Simulation summary

Crystal, Symmetry, System, experiment, Functional, Remark, Surface energy σ [J m-2]
CoNiSi₂, No. 31, "(010) face, film thickness 15.5 Å", -, GGA-PBEsol, -, 2.92
dhcp aluminum, -, "(10-10) face, film thickness 9.9 Å", "Al (Fm-3m): mean surface energy 1.1 J/m² (300 K, approximate)", r2SCAN meta-GGA, doubtful: it includes the strain energy of another functional's geometry, 0.96
wurtzite gallium(III) arsenide, No. 186, "(10-10) face, film thickness 14.1 Å", "GaAs (F-43m): surface energy 0.76 J/m² (single crystal, (110) face, double cantilever beam)", GGA-PBEsol, doubtful: it includes the strain energy of another functional's geometry, 0.58
Fe₂CoNi, No. 47, "(110) face, film thickness 8.1 Å", -, MACE-MPA-0 (machine-learned potential), -, 2.10
ScTaRu2Si2, Pmn21, "(100) surface, 4.0 Å film", -, r2SCAN+rVV10, doubtful: it includes the strain energy of another functional's geometry, 2.50
alpha-PbO2, Pbcn, "(100) surface, 7.6 Å film", -, GGA-PBEsol, -, 1.16
tantalum(V) oxide, No. 59, "(010) face, film thickness 19.7 Å", -, r2SCAN meta-GGA, doubtful: it includes the strain energy of another functional's geometry, 0.85
Cd₃SSeTe, No. 44, "(010) face, film thickness 4.4 Å", -, GGA-PBEsol, doubtful: it includes the strain energy of another functional's geometry, 0.27
InGaSb₂, No. 156, "(11-20) face, film thickness 6.7 Å", -, PET-OMAD-S (machine-learned potential), -, 0.41
antifluorite sodium telluride, -, "(110) face, film thickness 12.9 Å", -, DFT-LDA, doubtful: it includes the strain energy of another functional's geometry, 0.33
MnCoB4, Pmm2, "(110) surface, 4.7 Å film", -, MACE-MPA-0 (machine-learned potential), -, 1.53
lautite (CuAsS), Pnma, "(100) surface, 22.3 Å film", -, PBE+D3, doubtful: it includes the strain energy of another functional's geometry, 0.74
dinickel silicide, No. 225, "(110) face, film thickness 16.9 Å", -, MACE-MPA-0 (machine-learned potential), -, 1.59
Si₃C₂Ge, No. 5, "(100) face, film thickness 10.2 Å", -, GGA-PBE, -, 0.83
LiAl₃, No. 139, "(100) face, film thickness 6.1 Å", -, PET-MAD-S 1.6 (machine-learned potential), -, 0.95
Ti₂GeSi₃, No. 5, "(100) face, film thickness 8.5 Å", -, MACE-MPA-0 (machine-learned potential), -, 1.67